First-principles data

Compound; Space group; Case; Method; Remark; Defect formation energy E^f for a mid-gap Fermi level [eV]
karrooite (MgTi2O5); -; N_{O} center, site 8f at 0 0.31 0.06, in the growth that favours it most; r²SCAN with HSE06 band edges; -; 2.25
tetragonal KAgO; I4/mmm, no. 139; O_{i} center, in the growth that favours it most; r²SCAN with HSE06 band edges; -; 1.68
ZnInGaO4; R3m; Sn on Zn's site, in the growth that favours it most; r²SCAN with HSE06 band edges; further charges may be stable; -1.68
LiBeN; P21/c; Mg on Li's site, in the growth that favours it most; r²SCAN with HSE06 band edges; further charges may be stable; 0.13
rhombohedral CuGePS; R3m, no. 160; substitutional vanadium impurity at the copper site, in the growth that favours it most; r²SCAN with HSE06 band edges; further charges may be stable; 1.69
B3 MgTe; -; Mg_{i} center, in the growth that favours it most; r²SCAN+rVV10 with HSE06 band edges; further charges may be stable; 0.81
monoclinic ZnSnSbAs; Cc, no. 9; V_{Sb} center, in the growth that favours it most; r²SCAN+rVV10 with HSE06 band edges; -; 1.47
NaCa2Si3O8(OH); P-1; Si vacancy, site 2i at 0.15 0.55 0.78, in the growth that favours it most; r²SCAN with HSE06 band edges; -; 4.24